Relaxed structures from a DFT study of Si on C's site at the Frank partial of interstitial type in C (Fd-3m)

They can include metastable forms and reference structures, such as a clean host or a free molecule. Learned potentials proposed many of the starting structures, and made any amorphous part.

The defect in the dipole's cell (C623Si), relaxed in r2SCAN:
624
Lattice="13.1884 -13.3421 0.0001 13.2961 13.3421 0.0001 0 0 10.0687" pbc="T T T"
C 16.674 -8.154 0.004
C 16.7 -6.627 0.03
C 12.285 -6.458 0.006
C 9.329 -6.068 0.001
C 13.76 -5.958 0.022
C 9.312 -4.503 0.026
C 13.77 -4.418 0.049
C 10.791 -3.914 0.046
C 15.316 3.924 0.046
C 12.336 4.424 0.05
C 16.795 4.517 0.026
C 12.347 5.963 0.023
C 16.778 6.082 0.001
C 13.824 6.467 0.007
C 9.404 6.626 0.03
C 9.432 8.153 0.003
C 18.181 -6.256 0.052
C 18.203 -4.695 0.069
C 19.674 -4.33 0.071
C 15.264 -3.951 0.067
C 19.715 -2.756 0.087
C 15.284 -2.385 0.098
C 10.781 -2.345 0.079
C 7.781 -1.943 0.083
C 16.783 -1.92 0.127
C 12.288 -1.816 0.087
C 12.3 -0.25 0.114
C 13.803 0.257 0.114
C 13.816 1.824 0.087
C 9.318 1.924 0.128
C 18.32 1.957 0.081
C 10.819 2.39 0.098
C 15.323 2.354 0.079
C 6.37 2.743 0.092
C 10.84 3.955 0.067
C 6.422 4.323 0.072
C 7.897 4.69 0.07
C 7.921 6.253 0.052
C 16.77 -0.299 0.193
C 9.327 0.307 0.192
C 7.852 -0.162 0.295
C 18.239 0.175 0.292
C 5.334 -0.901 1.008
C 20.769 0.929 1.008
Si 22.171 -0.806 1.084
C 3.88 -0.722 1.073
C 3.869 0.713 1.095
C 22.232 0.857 1.066
C 2.535 1.259 1.143
C 12.999 -12.576 1.157
C 15.849 -10.584 1.205
C 11.585 -10.525 1.188
C 13.008 -10.006 1.203
C 8.636 -8.686 1.217
C 13.015 -8.491 1.232
C 10.094 -8.06 1.23
C 14.475 -8.011 1.248
C 7.134 -6.301 1.24
C 7.115 -4.747 1.244
C 4.122 -3.136 1.19
C 21.946 -3.116 1.24
C 23.486 -2.791 1.215
C 5.551 -2.389 1.182
C 23.744 -1.334 1.16
C 24.912 1.279 1.151
C 20.544 2.416 1.185
C 4.156 3.114 1.224
C 21.989 3.164 1.189
C 18.991 4.764 1.243
C 18.972 6.319 1.24
C 11.634 8.012 1.249
C 16.017 8.077 1.231
C 13.095 8.498 1.234
C 17.473 8.709 1.218
C 13.103 10.014 1.205
C 14.524 10.537 1.19
C 14.497 12.073 1.151
C 13.118 12.585 1.158
C 17.393 -8.727 1.26
C 18.909 -6.854 1.312
C 10.073 -6.532 1.255
C 14.491 -6.489 1.275
C 15.975 -6.058 1.293
C 11.543 -5.96 1.271
C 20.404 -4.94 1.309
C 15.996 -4.508 1.319
C 11.537 -4.415 1.298
C 17.483 -4.095 1.337
C 8.566 -4.034 1.289
C 13.029 -3.894 1.313
C 8.534 -2.417 1.331
C 13.035 -2.339 1.341
C 10.034 -1.83 1.348
C 16.07 1.84 1.348
C 13.07 2.346 1.341
C 17.57 2.43 1.331
C 13.077 3.901 1.314
C 17.54 4.048 1.289
C 8.618 4.093 1.338
C 14.57 4.424 1.299
C 10.107 4.51 1.32
C 5.696 4.935 1.309
C 14.565 5.971 1.271
C 10.13 6.06 1.294
C 11.616 6.492 1.276
C 16.035 6.546 1.255
C 7.193 6.849 1.312
C 8.709 8.726 1.261
C 17.519 -2.499 1.376
C 19.016 -2.102 1.423
C 14.542 -1.842 1.358
C 14.546 -0.268 1.383
C 10.06 -0.233 1.413
C 16.04 0.241 1.413
C 11.556 0.276 1.382
C 11.562 1.848 1.358
C 7.086 2.096 1.422
C 8.583 2.501 1.376
C 18.973 -0.423 1.662
C 7.122 0.436 1.666
C 5.734 -0.067 2.157
C 20.351 0.088 2.177
C 4.638 1.047 2.343
C 13.675 -12.064 2.42
C 3.358 -2.73 2.435
C 3.255 -1.243 2.363
C 1.866 -0.753 2.398
C 24.284 -0.756 2.425
C 1.857 0.756 2.405
C 24.248 0.763 2.398
C 22.858 1.274 2.368
C 22.755 2.762 2.445
C 12.462 12.073 2.443
C 13.713 -10.525 2.457
C 10.869 -10.024 2.456
C 15.156 -10.046 2.469
C 10.84 -8.521 2.483
C 15.192 -8.547 2.501
C 16.673 -8.154 2.522
C 12.288 -7.983 2.497
C 7.867 -6.735 2.499
C 16.699 -6.628 2.547
C 12.285 -6.458 2.524
C 9.329 -6.068 2.518
C 13.76 -5.958 2.539
C 9.312 -4.503 2.544
C 6.38 -4.317 2.49
C 6.323 -2.76 2.478
C 21.205 -2.551 2.531
C 21.349 -1.085 2.541
C 4.864 2.519 2.477
C 19.781 2.782 2.479
C 19.726 4.338 2.492
C 16.795 4.517 2.544
C 21.187 5.072 2.485
C 12.347 5.963 2.541
C 16.778 6.082 2.518
C 13.824 6.467 2.525
C 9.403 6.626 2.549
C 18.24 6.754 2.499
C 13.822 7.993 2.498
C 9.432 8.153 2.526
C 18.217 8.29 2.485
C 10.919 8.54 2.509
C 15.271 8.537 2.484
C 10.963 10.032 2.483
C 15.244 10.041 2.455
C 12.405 10.53 2.466
C 18.179 -6.258 2.57
C 18.2 -4.7 2.587
C 13.77 -4.418 2.567
C 19.67 -4.338 2.59
C 15.264 -3.951 2.584
C 10.791 -3.914 2.563
C 19.713 -2.773 2.617
C 15.285 -2.385 2.615
C 10.781 -2.345 2.596
C 7.781 -1.943 2.6
C 16.785 -1.92 2.645
C 12.288 -1.816 2.605
C 12.3 -0.25 2.631
C 13.803 0.257 2.631
C 13.816 1.824 2.605
C 9.318 1.924 2.645
C 18.322 1.959 2.6
C 10.819 2.39 2.615
C 15.324 2.354 2.596
C 6.37 2.743 2.609
C 15.316 3.925 2.563
C 10.84 3.955 2.584
C 6.422 4.323 2.59
C 12.336 4.424 2.567
C 7.897 4.69 2.587
C 7.921 6.252 2.57
C 16.774 -0.301 2.71
C 9.327 0.307 2.709
C 7.852 -0.162 2.812
C 18.248 0.169 2.813
C 5.334 -0.901 3.525
C 20.771 0.926 3.532
C 3.881 -0.722 3.591
C 3.869 0.713 3.612
C 22.227 0.737 3.594
C 13.003 -12.575 3.677
C 15.85 -10.584 3.722
C 11.589 -10.525 3.707
C 13.01 -10.006 3.721
C 8.634 -8.688 3.737
C 13.015 -8.491 3.75
C 10.092 -8.062 3.748
C 4.123 -3.136 3.707
C 23.443 -2.758 3.726
C 5.551 -2.389 3.7
C 23.572 -1.257 3.67
C 22.23 -0.706 3.665
C 2.535 1.259 3.661
C 24.916 1.279 3.668
C 20.558 2.411 3.702
C 4.157 3.115 3.741
C 21.987 3.159 3.71
C 16.017 8.077 3.748
C 17.473 8.709 3.735
C 13.105 10.011 3.726
C 14.526 10.536 3.71
C 14.503 12.072 3.675
C 13.128 12.585 3.685
C 17.394 -8.727 3.778
C 14.475 -8.011 3.765
C 18.909 -6.854 3.83
C 10.073 -6.532 3.773
C 14.492 -6.489 3.793
C 7.134 -6.3 3.758
C 15.975 -6.058 3.811
C 11.543 -5.961 3.788
C 20.405 -4.942 3.829
C 7.115 -4.746 3.761
C 15.996 -4.508 3.837
C 11.537 -4.415 3.816
C 8.566 -4.033 3.806
C 13.028 -3.894 3.831
C 21.943 -3.127 3.761
C 8.534 -2.417 3.848
C 17.57 2.43 3.848
C 13.077 3.901 3.831
C 17.54 4.048 3.806
C 14.57 4.424 3.816
C 10.107 4.509 3.837
C 18.991 4.765 3.761
C 5.696 4.935 3.827
C 14.565 5.971 3.789
C 10.13 6.058 3.812
C 18.972 6.319 3.758
C 11.616 6.491 3.796
C 16.035 6.546 3.773
C 7.193 6.849 3.831
C 11.635 8.01 3.77
C 13.096 8.496 3.753
C 8.71 8.719 3.787
C 17.483 -4.094 3.856
C 17.518 -2.499 3.896
C 13.035 -2.339 3.858
C 19.013 -2.101 3.942
C 10.034 -1.83 3.865
C 14.542 -1.842 3.875
C 14.547 -0.269 3.899
C 10.06 -0.233 3.93
C 16.043 0.241 3.93
C 11.556 0.276 3.899
C 11.562 1.848 3.875
C 16.071 1.84 3.865
C 7.086 2.096 3.939
C 13.07 2.346 3.858
C 8.583 2.501 3.893
C 8.618 4.093 3.855
C 18.984 -0.43 4.184
C 7.122 0.436 4.183
C 5.735 -0.066 4.674
C 20.372 0.084 4.681
C 13.676 -12.063 4.938
C 3.257 -1.243 4.882
C 21.477 -1.035 4.895
C 1.869 -0.753 4.917
C 24.257 -0.75 4.924
C 1.858 0.757 4.923
C 24.247 0.763 4.913
C 4.639 1.048 4.86
C 22.857 1.259 4.879
C 12.441 12.071 4.94
C 13.714 -10.525 4.974
C 10.868 -10.029 4.971
C 15.157 -10.045 4.987
C 10.838 -8.525 5
C 15.193 -8.546 5.018
C 16.675 -8.153 5.039
C 12.287 -7.984 5.014
C 7.867 -6.735 5.016
C 12.284 -6.459 5.041
C 9.329 -6.068 5.035
C 6.38 -4.317 5.008
C 6.323 -2.76 4.995
C 3.359 -2.73 4.953
C 21.244 -2.514 5.006
C 4.864 2.519 4.994
C 22.752 2.747 4.952
C 19.784 2.781 4.994
C 19.726 4.337 5.008
C 21.187 5.072 5.002
C 16.778 6.082 5.035
C 13.824 6.467 5.042
C 18.239 6.754 5.016
C 13.823 7.992 5.016
C 9.432 8.15 5.043
C 18.217 8.29 5.002
C 10.915 8.548 5.021
C 15.272 8.537 5.001
C 10.952 10.049 4.989
C 15.245 10.041 4.973
C 12.397 10.532 4.976
C 16.701 -6.625 5.065
C 18.183 -6.253 5.087
C 13.76 -5.958 5.057
C 18.207 -4.689 5.105
C 9.312 -4.503 5.061
C 13.77 -4.418 5.084
C 19.682 -4.323 5.108
C 15.264 -3.95 5.101
C 10.79 -3.914 5.08
C 19.734 -2.74 5.129
C 15.284 -2.385 5.132
C 10.781 -2.345 5.113
C 7.781 -1.942 5.117
C 12.288 -1.816 5.121
C 12.3 -0.25 5.148
C 13.803 0.257 5.148
C 13.816 1.824 5.121
C 18.324 1.958 5.116
C 10.819 2.39 5.132
C 15.324 2.354 5.113
C 6.37 2.743 5.126
C 15.316 3.924 5.08
C 10.841 3.954 5.102
C 6.422 4.323 5.107
C 12.336 4.423 5.085
C 16.794 4.517 5.061
C 7.897 4.69 5.105
C 12.347 5.962 5.058
C 7.921 6.252 5.088
C 9.404 6.624 5.067
C 16.784 -1.92 5.162
C 16.776 -0.3 5.225
C 9.327 0.307 5.226
C 9.318 1.923 5.162
C 7.852 -0.162 5.329
C 18.251 0.168 5.328
C 5.336 -0.901 6.042
C 20.772 0.918 6.034
C 3.883 -0.722 6.107
C 22.242 -0.7 6.126
C 3.87 0.714 6.129
C 22.23 0.739 6.104
C 12.999 -12.576 6.192
C 15.851 -10.583 6.239
C 11.588 -10.526 6.223
C 13.01 -10.005 6.238
C 4.123 -3.136 6.224
C 23.447 -2.753 6.241
C 5.552 -2.389 6.217
C 23.577 -1.252 6.179
C 2.536 1.26 6.178
C 24.913 1.279 6.185
C 20.557 2.407 6.214
C 21.987 3.153 6.222
C 13.1 10.013 6.24
C 14.523 10.536 6.225
C 14.496 12.072 6.186
C 13.113 12.584 6.193
C 8.635 -8.691 6.251
C 17.395 -8.726 6.295
C 13.015 -8.491 6.267
C 10.092 -8.063 6.264
C 14.476 -8.011 6.282
C 18.911 -6.852 6.346
C 10.072 -6.533 6.289
C 14.492 -6.489 6.31
C 7.134 -6.299 6.274
C 15.976 -6.057 6.327
C 11.543 -5.961 6.305
C 20.409 -4.935 6.345
C 7.115 -4.746 6.278
C 11.536 -4.415 6.333
C 8.566 -4.033 6.323
C 13.028 -3.894 6.347
C 21.95 -3.113 6.26
C 4.157 3.115 6.259
C 13.077 3.9 6.348
C 17.54 4.048 6.323
C 14.57 4.424 6.333
C 18.99 4.765 6.277
C 5.697 4.936 6.344
C 14.565 5.97 6.306
C 10.13 6.058 6.328
C 18.972 6.319 6.274
C 11.615 6.493 6.311
C 16.035 6.546 6.29
C 7.195 6.852 6.347
C 11.633 8.015 6.284
C 16.017 8.076 6.265
C 13.094 8.498 6.268
C 8.712 8.726 6.296
C 17.474 8.709 6.253
C 15.997 -4.506 6.354
C 17.485 -4.091 6.372
C 17.52 -2.497 6.41
C 8.534 -2.417 6.365
C 13.034 -2.339 6.375
C 10.034 -1.83 6.382
C 14.541 -1.842 6.391
C 14.546 -0.269 6.415
C 10.06 -0.233 6.447
C 16.041 0.24 6.445
C 11.556 0.276 6.416
C 11.562 1.848 6.392
C 16.07 1.84 6.381
C 13.07 2.346 6.375
C 17.57 2.43 6.364
C 8.583 2.501 6.41
C 8.619 4.093 6.372
C 10.108 4.509 6.355
C 19.016 -2.091 6.455
C 7.086 2.096 6.457
C 18.979 -0.425 6.695
C 7.122 0.436 6.7
C 5.735 -0.066 7.191
C 20.369 0.081 7.175
C 21.476 -1.035 7.339
C 3.256 -1.243 7.396
C 1.868 -0.753 7.429
C 24.255 -0.748 7.439
C 1.858 0.757 7.438
C 24.245 0.764 7.431
C 4.639 1.048 7.377
C 22.855 1.261 7.392
C 13.676 -12.063 7.453
C 13.715 -10.524 7.49
C 10.868 -10.029 7.486
C 15.157 -10.045 7.503
C 10.838 -8.525 7.516
C 15.193 -8.546 7.535
C 12.287 -7.984 7.531
C 7.867 -6.735 7.532
C 6.38 -4.317 7.525
C 6.323 -2.76 7.512
C 3.359 -2.73 7.469
C 21.244 -2.512 7.5
C 4.864 2.519 7.511
C 22.752 2.748 7.465
C 19.783 2.781 7.508
C 19.726 4.337 7.522
C 21.186 5.073 7.516
C 18.239 6.754 7.533
C 13.823 7.992 7.532
C 18.217 8.29 7.519
C 10.915 8.549 7.536
C 15.272 8.537 7.517
C 15.245 10.041 7.488
C 10.952 10.05 7.505
C 12.396 10.532 7.492
C 12.439 12.072 7.453
C 16.675 -8.152 7.556
C 16.702 -6.625 7.581
C 12.284 -6.459 7.558
C 18.183 -6.252 7.603
C 9.329 -6.068 7.552
C 13.76 -5.958 7.573
C 18.207 -4.688 7.621
C 9.312 -4.503 7.578
C 13.77 -4.418 7.601
C 19.682 -4.321 7.623
C 15.264 -3.95 7.618
C 10.79 -3.914 7.597
C 19.734 -2.737 7.64
C 15.283 -2.385 7.648
C 10.781 -2.345 7.63
C 7.781 -1.942 7.634
C 12.288 -1.816 7.639
C 13.816 1.824 7.639
C 18.321 1.958 7.632
C 10.819 2.39 7.649
C 15.323 2.354 7.63
C 6.37 2.743 7.643
C 15.316 3.924 7.597
C 10.841 3.954 7.619
C 6.422 4.323 7.624
C 12.336 4.423 7.601
C 16.794 4.517 7.578
C 7.897 4.69 7.621
C 12.347 5.962 7.574
C 16.778 6.082 7.553
C 7.922 6.253 7.604
C 13.824 6.467 7.559
C 9.404 6.625 7.581
C 9.432 8.152 7.555
C 16.781 -1.92 7.676
C 16.771 -0.3 7.739
C 12.3 -0.25 7.665
C 9.327 0.307 7.743
C 13.803 0.257 7.665
C 9.318 1.923 7.679
C 7.852 -0.162 7.847
C 18.24 0.17 7.84
C 20.763 0.923 8.535
C 5.334 -0.901 8.559
C 3.881 -0.722 8.624
C 22.226 -0.702 8.587
C 3.869 0.713 8.646
C 22.221 0.739 8.612
C 13.002 -12.575 8.706
C 11.59 -10.525 8.739
C 4.123 -3.136 8.741
C 5.551 -2.389 8.734
C 23.568 -1.254 8.69
C 2.535 1.26 8.695
C 24.916 1.279 8.701
C 20.555 2.409 8.727
C 21.986 3.161 8.733
C 14.525 10.536 8.74
C 14.502 12.073 8.698
C 13.125 12.585 8.701
C 15.85 -10.583 8.756
C 13.01 -10.005 8.754
C 8.633 -8.687 8.765
C 17.394 -8.726 8.812
C 13.015 -8.491 8.784
C 10.092 -8.061 8.78
C 14.475 -8.011 8.799
C 10.072 -6.532 8.806
C 14.492 -6.489 8.827
C 7.134 -6.3 8.791
C 15.975 -6.058 8.844
C 11.543 -5.961 8.822
C 7.115 -4.746 8.795
C 11.537 -4.415 8.85
C 8.566 -4.033 8.84
C 21.948 -3.122 8.765
C 23.443 -2.755 8.759
C 4.157 3.115 8.776
C 17.54 4.048 8.84
C 18.991 4.765 8.794
C 14.565 5.971 8.823
C 10.13 6.059 8.845
C 18.972 6.319 8.791
C 11.616 6.491 8.826
C 16.035 6.546 8.807
C 11.634 8.011 8.798
C 16.017 8.077 8.782
C 13.095 8.497 8.784
C 8.712 8.722 8.808
C 17.473 8.709 8.77
C 13.103 10.012 8.754
C 18.91 -6.853 8.863
C 20.407 -4.938 8.859
C 15.996 -4.508 8.87
C 17.482 -4.093 8.888
C 13.028 -3.894 8.865
C 17.514 -2.499 8.924
C 8.534 -2.417 8.882
C 13.035 -2.339 8.893
C 10.034 -1.83 8.899
C 14.542 -1.842 8.909
C 14.546 -0.268 8.933
C 11.556 0.276 8.934
C 11.562 1.848 8.909
C 16.07 1.84 8.898
C 13.07 2.346 8.893
C 17.569 2.43 8.881
C 8.583 2.501 8.927
C 13.077 3.901 8.865
C 8.618 4.093 8.889
C 14.57 4.424 8.85
C 10.107 4.509 8.872
C 5.696 4.936 8.861
C 7.194 6.851 8.863
C 19.002 -2.094 8.967
C 10.06 -0.233 8.964
C 16.04 0.241 8.963
C 7.086 2.096 8.974
C 18.947 -0.415 9.197
C 7.122 0.436 9.217
C 20.326 0.077 9.647
C 21.333 -1.063 9.691
C 5.734 -0.067 9.708
C 3.255 -1.243 9.914
C 1.866 -0.753 9.947
C 24.278 -0.754 9.946
C 24.246 0.766 9.947
C 4.638 1.047 9.894
C 22.859 1.285 9.897
C 13.675 -12.064 9.97
C 13.713 -10.525 10.008
C 10.87 -10.021 10.001
C 15.156 -10.046 10.021
C 10.841 -8.52 10.033
C 12.288 -7.982 10.048
C 7.867 -6.736 10.05
C 6.38 -4.317 10.042
C 6.323 -2.76 10.029
C 3.358 -2.73 9.986
C 21.206 -2.527 9.985
C 1.857 0.756 9.955
C 4.864 2.519 10.028
C 19.781 2.779 10.027
C 22.757 2.768 9.969
C 19.726 4.336 10.04
C 21.187 5.072 10.034
C 13.822 7.993 10.049
C 18.217 8.29 10.036
C 10.918 8.541 10.049
C 15.271 8.537 10.035
C 10.96 10.034 10.016
C 15.244 10.041 10.006
C 12.403 10.53 10.004
C 12.458 12.073 9.953
C 15.192 -8.547 10.052
C 18.24 6.754 10.05
